First-principles data

[r2SCAN meta-GGA] amorphous InGaZnO4 (a-InGaZnO4), O atom (bonded to 1 In, 1 Ga and 2 Zn; 3.05 Å from the defect) at an O vacancy holding two H (charge +2; as one H on metal and a hydroxyl; the missing O was bonded to 3 In; nearest metals In at 2.0 Å, In at 2.1 Å, In at 2.3 Å, Zn at 3.1 Å and In at 3.2 Å) (remark: not checked against measurements; a learned potential made the glass; without the cell's charged background, about 0.2 eV higher per unit of positive charge; with the core hole its sign may differ): initial-state contribution to the O 1s binding energy shift from the average over O atoms in the defect-free film = 0.33 eV, initial-state O 1s core-level shift (CLS) from the same atom's binding energy in the pristine structure = -0.05 eV
[r²SCAN+rVV10//rev-vdW-DF2] the reaction CHNH2* → CHNH* + H* on Al-terminated θ-CuAl2(001) (remark: the same calculation in rev-vdW-DF2 missed its lab check): intrinsic activation energy of the surface step, from the adsorbed reactant = 1.46 eV
[r²SCAN with half a core hole] amorphous In-Ga-Zn oxide (In:Ga:Zn = 3:1:1), O atom (neighbours In at 2.06 Å (which has 5 O), In at 2.09 Å (5 O), In at 2.15 Å (5 O)), defect-free, quenched sample 1, 1 eV broadening, energy scale calibrated to ZnO's measured peak (remark: such values missed their lab check; a learned potential made the glass): O K-edge absorption onset at a cross section of 0.25 Mb = 531.48 eV, spectral centroid Ec of the oxygen K-edge absorption in the range 528 to 548 eV = 538.22 eV, E_peak of the O K-edge absorption (single peak) = 536.5 eV
[r²SCAN on r²SCAN+rVV10 geometries] 180° ferroelectric domain wall lying in the (10-10) plane of wurtzite Al0.741Zn0.130Hf0.130N, zigzag IDB* wall, 1 random configuration, cell size 216 sites (remark: not checked against measurements): domain wall energy = 178 mJ/m², mean energy barrier for one-step propagation of a planar domain wall = 366 mJ/m²
[transition-state theory on optB88-vdW//r²SCAN+rVV10] bare Mo(110), reaction SiH3(NiPr2) → SiH2(NiPr2)* + H* (SiH3(NiPr2) = (diisopropylamino)silane), 1.12 nm² cell, gas at 10 Pa (remark: r2SCAN+rVV10 missed its lab check on sticking probabilities; an upper limit; no saddle was found): log10 of the reaction probability per surface collision at 250 °C = 0.0
[r2SCAN meta-GGA] Mg replacing In near the interface of an amorphous HfO2 layer on amorphous In2O3, 3.0 Å from interface 1 on the amorphous In2O3 side (remark: one site in one model; shallow levels aren't counted; includes a wider rearrangement of the stack): equilibrium charge state for EF = E_VBM of a-In2O3 = 1 e, thermodynamically stable charge state for EF at the a-In2O3 CBM = -1 e
[r²SCAN+rVV10] non-crystalline Si4O5N2, one Ne atom, most stable site in a single supercell, center 2.91 Å from the nearest unperturbed host atom, shortest guest–host distance d(Ne–O) = 2.93 Å, static (remark: a learned potential made the glass): ω_harm of the guest (highest mode, fixed host) = 90 cm⁻¹, harmonic vibrational frequency of the guest's 2nd highest mode with the glass atoms frozen = 50 cm⁻¹, 3rd highest harmonic frequency of the guest (host atoms fixed) = 30 cm⁻¹
[rev-vdW-DF2//r²SCAN+rVV10] amorphous Ta2O5 with 4.7 OH/nm², reaction O-H* + Hf(MeCp)2Me2 → O-Hf(MeCp)Me2* + MeCpH (Hf(MeCp)2Me2 = dimethylbis(methylcyclopentadienyl)hafnium), 1.27 nm² supercell (remark: r2SCAN+rVV10 missed its lab check on barriers; one patch of a glass that a learned potential made; the slab has a lower form): activation barrier from the adsorbed state = 1.25 eV, saddle-point energy relative to the isolated reactants = 0.04 eV
[r²SCAN on r²SCAN+rVV10 geometries] H-covered Ru(0001) (θ = 1 ML, fcc sites), Si atom (in C7H20NSi, which has no bond to the surface; bonded to 3 C and N) of reacted SiMe3(NEt2) (turned into C7H20NSi (with H from the slab, with no bond to the surface)), surface coverage 0.99 nm⁻² (remark: other products may be lower; the hole is probably overscreened in this small cell; a charge-transfer final state, so the main line may lie higher): Bader atomic charge q(Si) in the core-hole final state, hole charge counted = 1.88 e, ΔN_Bader of the adsorbate (core-hole state minus ground state, overestimates charge transfer) = 0.57
[harmonic transition-state theory on RPBE//rev-vdW-DF2] the reaction Co(iPr-amd)* → Co(CH3CH(CH2)NC(CH3)NCH(CH3)CH3)* + H* on Al/Co-terminated CoAl(110), iPr-amd: N,N'-diisopropylacetamidinate (remark: the program warned about an electronic state): log10(kf/s⁻¹) at 200 °C = 12.3, log10(kf/s⁻¹) at 300 °C = 12.7, log10(kf/s⁻¹) at 400 °C = 13.0, lg(k_rev/s⁻¹) at 300 °C, site-normalised, unit coverages = 7.9
[HSE06 hybrid DFT] hexagonal wurtzite GaN containing scandium on 33.3% of cation sites, arranged as whole columns along [0001], σ = 0, Ga32Sc16N48 supercell, monodomain (remark: the same calculation in r2SCAN+rVV10 missed its lab check): piezo coefficient d33 = 9.5 pm/V, piezo coefficient d31 = -3.8 pm/V, piezo coefficient d15 = -3.2 pm/V, effective piezoelectric coefficient d33,f of a clamped film along c = 5.98 pm/V
[rev-vdW-DF2] Co(CH2CHCH2)/CoSi(100) adsorption system (Co/Si-terminated, 8.5 SiCl/nm² preadsorbed), surface cell area 1.17 nm² (remark: the search may have missed a lower arrangement of the layer): total net Bader charge summed over the adsorbate atoms = -0.97 e, adsorption-induced work function shift Δφ = -0.26 eV, harmonic ν_max of the adsorbate = 3135 cm⁻¹
[PBEsol ΔSCF on r²SCAN geometries] beta-silicon nitride, silver interstitial (Ag_i), charge +1, atom: N with 3 Si at 1.76 to 1.77 Å and 1 Ag at 2.39 Å, 2.4 Å from the defect (remark: such values missed their lab check): N 1s BE shift referenced to the same crystallographic site in the pristine host = 0.80 eV, N 1s XPS chemical shift vs. the mean of all nitrogen sites in the defect-free crystal = 0.89 eV
[r2SCAN meta-GGA] amorphous indium gallium zinc oxide with an atomic ratio of In:Ga:Zn = 1:3:6, In atom (bonded to 5 O; 3.96 Å from the defect) at an O vacancy holding one H (charge -1; as H on metal; the missing O was bonded to 1 Ga and 2 Zn; nearest metals Ga at 1.5 Å, Zn at 1.7 Å, Zn at 1.8 Å, Zn at 2.7 Å and Ga at 3.3 Å) (remark: not checked against measurements; a learned potential made the glass; metals trap two of the electrons, and in HSE06 such forms are almost never as stable as charge +1; without the cell's charged background, about 0.2 eV higher per unit of positive charge; with the core hole its sign may differ): initial-state contribution to the In 1s binding energy shift from the average over In atoms in the defect-free film = -0.06 eV, initial-state In 1s core-level shift (CLS) from the same atom's binding energy in the pristine structure = -0.01 eV
[HISS] Cl on S's site with added H near the interface of amorphous HfO2 on monolayer MoS2, 1.3 Å into the monolayer MoS2 from interface 1 (remark: one site in one model; includes a wider rearrangement of the stack; a broken-symmetry spin state; its depth differs with its charge; not checked against measurements): binding energy with respect to atomic H (positive = exothermic binding), q = -2 → -2 = 1.75 eV
[HSE06 hybrid DFT] diamond cubic Si in Fd-3m, Au on Si's site next to C on Si's site, charge -1, spin 1, about C3v symmetry: total spin population on the Au atoms = 0.38 electrons, total spin population on the C atoms = 0.02 electrons, total spin population on the Si atoms = 1.60 electrons
[r2SCAN meta-GGA] 3C-silicon carbide, diffusion of interstitial germanium, path: the lowest for long-range travel, charge 0 (remark: not checked against measurements): migration barrier = 1.93 eV
[DFT-LDA] wurtzite AlN co-doped with Mg (4.17% of cation sites) and Ti (4.17% of cation sites), fully relaxed, single Al44Mg2Ti2N48 SQS: longitudinal wave velocity along the c axis at constant electric displacement = 10.51 km/s
[r²SCAN+rVV10] C_S in free-standing monolayer 1T-PtS2 (remark: not checked against measurements): formation energy when neutral (from graphite and α-S) = 3.79 eV
[B2GP-PLYP-D3(BJ)//ωB97X-D3(BJ)] gas-phase dissociative ionization e⁻ + Nb(NtBu)Br → NbBr + NtBu⁺ (rearranged) + 2 e⁻ (remark: not checked against measurements): thermochemical threshold at 0 K = 11.82 eV
[rev-vdW-DF2] adsorbed CH2 on Rh(111): total net Bader charge summed over the adsorbate atoms = -0.26 e, ΔΦ upon adsorption (1 adsorbate per 1.01 nm²) = -0.28 eV, harmonic ν_max of the adsorbate = 2955 cm⁻¹
[HSE06 at r²SCAN's lattice] α-quartz silica, phosphorus-boron pair (PSi–BSi), charge 0, C1 symmetry, local vibrational mode: the 2nd highest of 6 (remark: its lab check passed, but had no case like this): mode frequency (harmonic) = 1342 cm⁻¹
[harmonic transition-state theory on r²SCAN+rVV10//rev-vdW-DF2] decomposition of adsorbed SiHOCH(CH2N(CH3)2)(CH3) to adsorbed SiOCH(CH2N(CH3)2)(CH3) and adsorbed H over the Ni/Si-terminated (111) surface of NiSi (remark: the same calculation in rev-vdW-DF2 missed its lab check on barriers; the saddle has no imaginary mode on a rigid slab): lg(k_rev/s⁻¹) at 300 °C, site-normalised, unit coverages = -0.7
[harmonic transition-state theory on RPBE//rev-vdW-DF2] decomposition of surface-bound CHCHCHO to surface-bound CHCHCO and hydrogen adatom on Cu(111): log10(kf/s⁻¹) at 200 °C = 4.6, log10(kf/s⁻¹) at 300 °C = 6.1, log10(kf/s⁻¹) at 400 °C = 7.2, lg(k_rev/s⁻¹) at 300 °C, site-normalised, unit coverages = 9.3